Calculated properties

When ordered Sn0.375Ge0.375Si0.25 (P3m1) (under an applied pressure of 3 GPa) is calculated with DFT-PBE, the change in volume is -5.303 %.
We ran MACE-MPA-0 (machine-learned potential) on FePd3 (Pm-3m) (keeping the Ni3Fe lattice) and found that its lowest optical phonon at the zone centre (negative if imaginary) is 230.8 cm⁻¹.
When SrCaZr2O6 (P4/mmm) is calculated with DFT-PBEsol (remark: doubtful: it includes the strain energy of another functional's geometry), the formation energy is -3.40 eV/atom.
We ran GW (G0W0@PBEsol) on Ge2As2Te5 (P-3m1) (+1.6% equibiaxial strain in (0001)) (remark: doubtful: the step to a band edge, which was taken from another method's bands, may not hold here) and found that its computed band gap is 0.32 eV.
When MoCaS2Cl (I-4m2) is calculated with DFT (LDA), the density of states within about 0.2 eV of the Fermi level is 0.566 states/eV per atom.
When HfYNO2 (Pmma) is calculated with MACE-MPA-0 (machine-learned potential), the lowest optical phonon at the zone centre (negative if imaginary) is -277.8 cm⁻¹.
We ran AM05 on BiInAg4 (P-6m2) (under an applied pressure of 8 GPa) and found that its density of states within about 0.2 eV of the Fermi level is 0.300 states/eV per atom.
When AlInAsSb (Pmm2) (+1.5% equibiaxial strain in (100)) is calculated with DFT-PBE, the computed band gap is 0.00 eV.
We ran SevenNet-l3i5 (machine-learned potential) on SnBaF4 (R-3m) and found that its formation energy is -3.07 eV/atom.
When InCuPt2 (P4/mmm) (+2% axial strain in the [100] direction) is calculated with DFT-PBE (remark: doubtful), the mean Fermi velocity is 5.662 10⁵ m/s.
When Hf4CN (P2/c) is calculated with SevenNet-0 (machine-learned potential), the shear modulus (Hill average) is 54.75 GPa and the Young's modulus (Hill average) is 147.6 GPa.
When Fe2Mn (P-3m1) (-3% equibiaxial strain in (0001)) is calculated with MEAM (force field), the volume is 11.6 Å³/atom.